Computed values

Within r2SCAN + Landauer transport, F at the Σ5 [001] symmetric tilt grain boundary with (210) boundary plane in fcc Rh (solute in interstitial positions, 6.19 per nm² of boundary area) (remark: this method missed its lab check on pure metals' clean boundaries; the solute changed the boundary's structure; may not be converged) is found to have an added area-specific resistance vs. the undoped boundary of 0.194 fΩ m², an AR of 0.503 fΩ m², an average reflection probability R of 54.2 % and a conductance per area from the Landauer formula of 1.079 ×10¹⁵ S/m². the hcp Ru (20-21)[1-210] symmetrical tilt grain boundary containing Ta (substituted for Ru, areal solute concentration 4.18 atoms/nm²) was studied in LAK + Landauer transport (remark: the same calculation in r2SCAN missed its lab check on pure metals' clean boundaries; may not be converged), where its added area-specific resistance vs. the undoped boundary equals 0.122 fΩ m², its AR equals 0.588 fΩ m², its average reflection probability R equals 46.9 % and its conductance per area from the Landauer formula equals 0.7980 ×10¹⁵ S/m². Within PBEsol+SOC + Landauer transport, the Cl impurity in a Σ3 [1-10](112) symmetric tilt boundary of FCC Ir (substituted for Ir, areal solute concentration 2.76 atoms/nm²) (remark: the same calculation in r2SCAN missed its lab check on pure metals' clean boundaries; may not be converged) is found to have an added area-specific resistance vs. the undoped boundary of 0.114 fΩ m², an AR of 0.715 fΩ m², an average reflection probability R of 57.6 % and a conductance per area from the Landauer formula of 0.8057 ×10¹⁵ S/m². interstitial F at the Σ3 (111)[1-10] symmetric tilt grain boundary in CsCl-type RuAl (segregant areal density 6.49 nm^-2) was studied in LAK + Landauer transport (remark: the same calculation in r2SCAN missed its lab check on pure metals' clean boundaries; the functionals differ widely on the added resistance; may not be converged), where its added area-specific resistance vs. the undoped boundary equals 0.37 fΩ m², its AR equals 1.90 fΩ m², its average reflection probability R equals 72.5 % and its conductance per area from the Landauer formula equals 0.3819 ×10¹⁵ S/m². Within PBEsol + Landauer transport, Cl at the asymmetric 104° grain boundary (2 -3 5)/(-1 0 -1) in MnP-type NiSi (lowest arrangement found, 3.16 solute atoms per nm²) (remark: the same calculation in r2SCAN missed its lab check on pure metals' clean boundaries; the solute changed the boundary's structure; a lower structure may exist; may not be converged) is found to have an added area-specific resistance vs. the undoped boundary of 0.38 fΩ m², an AR of 2.23 fΩ m², an average probability that an electron coming from the (2 -3 5) grain is reflected of 55.8 %, an average probability that an electron coming from the (-1 0 -1) grain is reflected of 59.2 % and a conductance per area from the Landauer formula of 0.2579 ×10¹⁵ S/m². Within LAK + Landauer transport, titanium incorporated on the aluminum sublattice at the Σ5 (310) symmetric tilt grain boundary about [001] in CsCl-type NiAl (segregant areal density 1.29 nm^-2) (remark: the same calculation in r2SCAN missed its lab check on pure metals' clean boundaries; may not be converged) is found to have an added area-specific resistance vs. the undoped boundary of 0.163 fΩ m², an AR of 0.758 fΩ m², an average reflection probability R of 43.1 % and a conductance per area from the Landauer formula of 0.5681 ×10¹⁵ S/m². Within LAK + Landauer transport, Al substituting for Si at the (113) twin boundary in C54 TiSi2 (1.4 solute atoms per nm², with a the shortest axis and c the longest) (remark: the same calculation in r2SCAN missed its lab check on pure metals' clean boundaries; may not be converged) is found to have an added area-specific resistance vs. the undoped boundary of 0.040 fΩ m², an AR of 1.70 fΩ m², an average reflection probability R of 50.8 % and a conductance per area from the Landauer formula of 0.2977 ×10¹⁵ S/m². S at the Σ13 (431) symmetric tilt boundary with a [-111] tilt axis in bcc molybdenum (solute in interstitial positions, 0.99 per nm² of boundary area) was studied in r2SCAN + Landauer transport (remark: this method missed its lab check on pure metals' clean boundaries; may not be converged), where its added area-specific resistance vs. the undoped boundary equals 0.048 fΩ m², its AR equals 0.858 fΩ m², its average reflection probability R equals 50.4 % and its conductance per area from the Landauer formula equals 0.5876 ×10¹⁵ S/m². Within LAK + Landauer transport, the C-containing symmetric tilt CSL boundary Σ13 (431)[-111] in fcc-Cu (solute in interstitial positions, 1.02 per nm² of boundary area) (remark: the same calculation in r2SCAN missed its lab check on pure metals' clean boundaries; the solute changed the boundary's structure; may not be converged) is found to have an added area-specific resistance vs. the undoped boundary of 0.119 fΩ m², an AR of 0.266 fΩ m², an average reflection probability R of 23.5 % and a conductance per area from the Landauer formula of 0.8835 ×10¹⁵ S/m². interstitial N at the Σ11 (113)[1-10] symmetric tilt grain boundary in L12 Al3Sc (0.9 solute atoms per nm²) was studied in LAK + Landauer transport (remark: the same calculation in r2SCAN missed its lab check on pure metals' clean boundaries; may not be converged), where its added area-specific resistance vs. the undoped boundary equals 0.13 fΩ m², its AR equals 1.91 fΩ m², its average reflection probability R equals 52.1 % and its conductance per area from the Landauer formula equals 0.2733 ×10¹⁵ S/m².